compound; symmetry; method; result; experiment
cubic perovskite thallium manganese trichloride; Pm-3m, no. 221; r2SCAN linear response; "width of the magnon spectrum calculated by linear response 24 meV; paramagnetic Curie temperature θp from linear-response theory -251 K; spin-wave velocity vsw from linear-response theory 10.6 km s⁻¹"; Curie-Weiss temperature -231 K (powder, fit above 160 K)
Nd2Cu2O5; Pbam, no. 55; r2SCAN linear response; "width of the magnon spectrum calculated by linear response 382 meV; paramagnetic Curie temperature θp from linear-response theory -231 K; spin-wave velocity vsw from linear-response theory 137.0 km s⁻¹; mean-field T_N from linear-response exchange constants 415 K"; -
K2CoPdF6; P4/mbm; r2SCAN linear response; "width of the magnon spectrum calculated by linear response 249 meV; paramagnetic Curie temperature θp from linear-response theory -413 K; spin-wave velocity vsw from linear-response theory 35.4 km s⁻¹; mean-field T_N from linear-response exchange constants 664 K"; -
BaSrCo2O5; Pmmm; r2SCAN linear response; "width of the magnon spectrum calculated by linear response 162 meV; paramagnetic Curie temperature θp from linear-response theory -954 K; spin-wave velocity vsw from linear-response theory 67.5 km s⁻¹"; -